Computed values

formula & space group & system & method & remark & result \\
\hline
penetration of atomic carbon into the silicon-terminated (101̄2) surface of TaSi₂ & - & 1.0 C atoms/nm², from its most stable site on the surface to that up to 2.15 Å deep & RPBE on rescaled rev-vdW-DF2 geometries & not checked against measurements & overall activation barrier Ea (not ZPE-corrected) 1.00 eV \\
shorted metal-ferroelectric-metal structure of Pca2_1 Hf₀.₅Zr₀.₅O₂(001) with W(110) as top and bottom electrodes & - & 8 cation planes thick, ordered alloy, bcc W strained to fit the film, abrupt single-domain model, polarization counted from cubic fluorite, with La in place of all the outermost cations and 1/2 O removed for each outermost cation at its top interface, polarized away from the top interface, at the interface that the polarization points toward & r2SCAN+rVV10 & not checked against measurements & interlayer spacing between the last cation layer of the film and the first electrode layer 2.57 angstrom; interface-plane rumpling on the electrode side 0.34 angstrom; QTAIM charge per unit area on the closer half of the electrode 0.01 e/nm²; average net charge on the film's outermost oxygen atoms from Bader analysis -1.26 e; maximum vertical offset Δz of the film's O from its outermost cations (positive toward the electrode) 0.92 angstrom \\
clean NiSi(010) (Pnma setting, b the shortest axis) & - & C atom (in C10H10Ru; bonded to 2 C and Ru, and to Si of the surface) of reacted RuCp2 (rearranged), coverage 0.89 per nm² & r2SCAN ΔSCF on r2SCAN+rVV10 geometries & its lab check passed, but had no case like this; the thin slab distorts; the surface is metastable, as it has a lower form; other products may be lower & carbon 1s electron binding energy below the Fermi level after calibration against a single experimental peak 284.52 eV \\
CH₃-terminated amorphous SiO₂ (4.1 Si-CH₃ nm⁻²) & - & O atom (in C7H6O; bonded to C, and to Si of the surface) of reacted benzaldehyde (turned into C8H9O (with CH3 from the slab, on Si)), coverage 0.69 per nm² & PBEsol ΔSCF on r2SCAN+rVV10 geometries & not checked against measurements; one small patch, and a learned potential made the glass; other products may be lower & core-level O 1s binding-energy shift (relative to O bonded to C in gaseous benzaldehyde) -0.61 eV \\
single hafnium adatom on suspended monolayer MoS₂ (1H polytype) without defects & - & - & r2SCAN+rVV10 & this method missed its lab check; a lower state that displaces an atom of the sheet isn't counted & binding energy at the most stable site, relative to the free atom (positive = bound) 2.94 eV; most favourable site energy per Hf atom relative to bulk Hf 3.75 eV \\
unsupported 6-cation-layer slab model of the (112̄0) surface of α-Ga₂O₃ (corundum, R3̄c) & - & indexed on a 5.0 × 5.0 × 13.4 Å cell, with 2 HF taken up on each face per 39 Å² cell & r2SCAN+rVV10 & not checked against measurements; sensitive to the arrangement of H; the k-mesh can miss a band edge & E_vac − E_CBM(bulk) averaged over both faces 4.68 eV \\
amorphous InGaZnO₄ generated with a cooling rate of 3 K/ps & - & O atom (bonded to 1 In and 2 Ga; 2.58 Å from the defect) at an O vacancy holding two H (charge +2; as one H on metal and a hydroxyl; the missing O was bonded to 3 In and 1 Zn; nearest metals In at 2.1 Å, In at 2.1 Å, In at 2.6 Å, Zn at 2.7 Å and Ga at 3.2 Å) & LAK on r2SCAN geometries & such values missed their lab check; a learned potential made the glass & NQCC C_Q for ¹⁷O 5.26 MHz \\
gas-phase reaction Al(CH3CH2CH2CH2)(CH3)2 → AlH(CH3)2 + CH3CH2CHCH2 & - & - & PBE0-D3(BJ) & the same calculation in ωB97M-V missed its lab check on main-group barriers; the saddle lies below the separated products & activation enthalpy at 298 K (one step) 113.1 kJ/mol; transition-state entropy relative to reactants at 298 K and 1 bar, one step -8 J/(mol K) \\
gas-phase reaction TiF4(thf) → TiF4 + THF & - & thf: tetrahydrofuran & r2SCAN-D4//PBE0-D3(BJ) & not checked against measurements & bond-breaking enthalpy at 298 K 68.4 kJ/mol \\
Si₂Cl₆/fluorinated m-HfO₂(1̄11) (18.3 F nm⁻²) & - & coverage 0.76 per nm², intact & r2SCAN+rVV10 & the surface is metastable, as it has a lower form & deformation energy of the surface 0.01 eV; E(adsorbate in adsorbed geometry) − E(relaxed free adsorbate) 0.09 eV; interaction energy between the distorted adsorbate and distorted surface -0.66 eV; Ec^nl contribution to E_ads -0.46 eV \\
the gas-phase dissociative electron attachment e⁻ + CH3CCl3 → CCl3CH2 + H⁻ & - & parent molecule: 1,1,1-trichloroethane & CCSD(T)//ωB97X-D3(BJ) & not checked against measurements & thermodynamic energy threshold E_thr at 0 K 3.68 eV \\
3R-MoS2 & R3m & Al on Mo's site, with the pure elements as reservoirs & HSE06 & a hybrid suits this metal reservoir poorly; not checked against measurements & formation energy (EF = Eg/2) 2.82 eV; preferred defect charge q with the electron chemical potential at mid-gap -1 e; formation energy E_f of the defect with charge 0 for a Fermi level at the top of the valence band 3.24 eV; formation energy E_f of the defect with charge -1 for a Fermi level at the top of the valence band 3.49 eV; formation energy E_f of the defect with charge -2 for a Fermi level at the top of the valence band 4.21 eV; formation energy E_f of the defect with charge -3 for a Fermi level at the top of the valence band 5.39 eV \\